Computed values

* Ta2BS [P63/mmc]: r2SCAN plasma frequency 5.31 eV, rms Fermi velocity 7.32 ×10⁵ m/s, resistivity times mean free path 13.0 ×10⁻¹⁶ Ω m², lowest plasma frequency 4.50 eV, highest plasma frequency 5.67 eV, resistivity times mean free path along best axis 11.4 ×10⁻¹⁶ Ω m²
* Sc2MgRh3 [P-3m1]: r2SCAN plasma frequency 4.99 eV, rms Fermi velocity 7.65 ×10⁵ m/s, resistivity times mean free path 15.7 ×10⁻¹⁶ Ω m², lowest plasma frequency 4.92 eV, highest plasma frequency 5.02 eV, resistivity times mean free path along best axis 15.5 ×10⁻¹⁶ Ω m²
* LaPdSbH [P3m1]: r2SCAN plasma frequency 3.91 eV, rms Fermi velocity 7.40 ×10⁵ m/s, resistivity times mean free path 24.1 ×10⁻¹⁶ Ω m², lowest plasma frequency 3.07 eV, highest plasma frequency 5.19 eV, resistivity times mean free path along best axis 13.8 ×10⁻¹⁶ Ω m²
* Ir4Zn3Ga [I4/mmm]: r2SCAN plasma frequency 7.43 eV, rms Fermi velocity 9.63 ×10⁵ m/s, resistivity times mean free path 8.80 ×10⁻¹⁶ Ω m², lowest plasma frequency 7.17 eV, highest plasma frequency 7.55 eV, resistivity times mean free path along best axis 8.45 ×10⁻¹⁶ Ω m²
* alpha-tungsten monoboride [I41/amd]: r2SCAN plasma frequency 5.90 eV, rms Fermi velocity 7.04 ×10⁵ m/s, resistivity times mean free path 10.6 ×10⁻¹⁶ Ω m², lowest plasma frequency 4.97 eV, highest plasma frequency 6.31 eV, resistivity times mean free path along best axis 9.33 ×10⁻¹⁶ Ω m²
* Mn2Pt9Sn [P4/mmm]: r2SCAN plasma frequency 4.18 eV, rms Fermi velocity 3.84 ×10⁵ m/s, resistivity times mean free path 12.0 ×10⁻¹⁶ Ω m², lowest plasma frequency 3.70 eV, highest plasma frequency 4.40 eV, resistivity times mean free path along best axis 11.0 ×10⁻¹⁶ Ω m²
* MgPd5Zn4 [P4/mmm]: r2SCAN plasma frequency 6.73 eV, rms Fermi velocity 10.7 ×10⁵ m/s, resistivity times mean free path 12.3 ×10⁻¹⁶ Ω m², lowest plasma frequency 6.36 eV, highest plasma frequency 7.41 eV, resistivity times mean free path along best axis 10.5 ×10⁻¹⁶ Ω m²
* BaSrCa2In2 [P-3m1]: r2SCAN plasma frequency 2.06 eV, rms Fermi velocity 2.89 ×10⁵ m/s, resistivity times mean free path 36.3 ×10⁻¹⁶ Ω m², lowest plasma frequency 1.97 eV, highest plasma frequency 2.23 eV, resistivity times mean free path along best axis 29.8 ×10⁻¹⁶ Ω m²
* PdTe (palladium monotelluride) [Imm2]: r2SCAN plasma frequency 3.86 eV, rms Fermi velocity 4.90 ×10⁵ m/s, resistivity times mean free path 17.3 ×10⁻¹⁶ Ω m², lowest plasma frequency 2.79 eV, highest plasma frequency 4.58 eV, resistivity times mean free path along best axis 12.8 ×10⁻¹⁶ Ω m²
* Ti2CoRh [P4/mmm]: r2SCAN plasma frequency 4.56 eV, rms Fermi velocity 3.88 ×10⁵ m/s, resistivity times mean free path 9.75 ×10⁻¹⁶ Ω m², lowest plasma frequency 4.19 eV, highest plasma frequency 5.23 eV, resistivity times mean free path along best axis 7.41 ×10⁻¹⁶ Ω m²
* Y3Ni2Sn4 [C2/m]: r2SCAN plasma frequency 2.53 eV, rms Fermi velocity 3.62 ×10⁵ m/s, resistivity times mean free path 29.0 ×10⁻¹⁶ Ω m², lowest plasma frequency 2.11 eV, highest plasma frequency 3.03 eV, resistivity times mean free path along best axis 20.7 ×10⁻¹⁶ Ω m²
* V4CoIr4 [I4/mmm]: r2SCAN plasma frequency 3.73 eV, rms Fermi velocity 3.10 ×10⁵ m/s, resistivity times mean free path 12.3 ×10⁻¹⁶ Ω m², lowest plasma frequency 3.08 eV, highest plasma frequency 4.77 eV, resistivity times mean free path along best axis 7.75 ×10⁻¹⁶ Ω m²
* TaFeNiPt [Pmmm]: r2SCAN plasma frequency 3.37 eV, rms Fermi velocity 2.87 ×10⁵ m/s, resistivity times mean free path 13.4 ×10⁻¹⁶ Ω m², lowest plasma frequency 2.37 eV, highest plasma frequency 4.15 eV, resistivity times mean free path along best axis 9.17 ×10⁻¹⁶ Ω m²
* NiRuIr2 [Pmmm]: r2SCAN plasma frequency 5.92 eV, rms Fermi velocity 4.36 ×10⁵ m/s, resistivity times mean free path 6.77 ×10⁻¹⁶ Ω m², lowest plasma frequency 4.47 eV, highest plasma frequency 6.81 eV, resistivity times mean free path along best axis 5.29 ×10⁻¹⁶ Ω m²
* Ni5Pt2Sb [Fmmm]: r2SCAN plasma frequency 4.17 eV, rms Fermi velocity 2.67 ×10⁵ m/s, resistivity times mean free path 10.4 ×10⁻¹⁶ Ω m², lowest plasma frequency 4.03 eV, highest plasma frequency 4.41 eV, resistivity times mean free path along best axis 10.1 ×10⁻¹⁶ Ω m²
* Ce6O5N [C2/m]: r2SCAN plasma frequency 3.30 eV, rms Fermi velocity 3.89 ×10⁵ m/s, resistivity times mean free path 19.1 ×10⁻¹⁶ Ω m², lowest plasma frequency 2.98 eV, highest plasma frequency 3.78 eV, resistivity times mean free path along best axis 14.4 ×10⁻¹⁶ Ω m²